First-principles data

tetragonal YPdGa<sub>2</sub>Al<sub>4</sub> in No. 123; r²SCAN; density of states within about 0.4 eV of the Fermi level: 0.197 states/eV per atom
tetragonal Zr<sub>2</sub>PdH<sub>2</sub> (100) in No. 139, film thickness 4.7 Å; GGA-PBEsol; work function: 4.07 eV
Zr2ZnGa3 in R-3m, neutral Zr vacancy, 24-atom cell; GGA-PBEsol; density of states within about 0.4 eV of the Fermi level: 0.445 states/eV per atom
rhombohedral InGa<sub>3</sub>Se<sub>3</sub>S in No. 160, neutral Ga<sub>Se</sub> (site 1 of 3), 32-site supercell; LDA (remark: doubtful: the moment doesn't fit the electron count, so bands are partly filled on this k-mesh); net spin moment of the cell: 0.557 μB; largest spin moment on one atom: 0.110 μB
hexagonal HfTe (11-20) in No. 187, film thickness 7.4 Å; TM (remark: doubtful: the gap is so narrow that the bands may be crossed or inverted); calculated band gap: 0.13 eV
monoclinic ordered NbAs<sub>0.5</sub>P<sub>0.5</sub> in No. 5, Hf<sub>Nb</sub> (site 5 of 5), 1 out of 16; r2SCAN+D3(BJ)-ATM+SOC (remark: doubtful: it includes the strain energy of another functional's geometry); substitution energy: -0.17 eV
YScCu in I4mm, neutral Y-on-Sc antisite, 27-atom cell; r²SCAN; density of states within about 0.4 eV of the Fermi level: 1.042 states/eV per atom
Mg2La2N2SO in Pm; HSE; calculated band gap: 1.64 eV
trigonal LaRhSn in No. 157, Bi<sub>Sn</sub>, 1 out of 9; r²SCAN; substitution energy: 0.12 eV
Hf2Ti4In2C in I4/mmm, (101) surface, 9.8 Å film; GGA-PBEsol; density of states within about 0.2 eV of the Fermi level: 1.266 states/eV per atom
orthorhombic ScIn<sub>2</sub>S<sub>4</sub> in No. 74, neutral Sc<sub>In</sub> (4-fold site), 28-site supercell; GGA-PBEsol; density of states within about 0.4 eV of the Fermi level: 0.399 states/eV per atom
CaBi2F8, (100) film, about 8 Å thick (on the ordered crystal's own axes), with H for the outermost F; GGA-PBEsol; electron affinity: 2.95 eV
Mg2Au3Bi in P4/mmm, (101) surface, 15.8 Å film; GGA-PBEsol; work function: 3.88 eV
CaGe2O5 in Pbam, Bi substituting for Ca, 1 in 4; r²SCAN; lattice constant a: 7.406 Å; lattice constant b: 8.407 Å; lattice constant c: 5.773 Å; mean distance from the doped site to its 8 nearest neighbours: 2.462 Å; change in volume per atom: 3.530 %
tetragonal ordered Mg<sub>0.5</sub>Zn<sub>0.5</sub>Hf<sub>2</sub> in No. 123; r²SCAN; lattice constant a: 3.181 Å; lattice constant c: 12.46 Å; density: 10.59 g/cm³; mean distance to the nearest neighbour: 2.990 Å; shortest distance between two atoms: 2.876 Å
rhombohedral V<sub>2</sub>Ru<sub>3</sub>Ge<sub>2</sub> (11-20) in No. 160, film thickness 10.4 Å; HISS (remark: doubtful); calculated band gap: 0.39 eV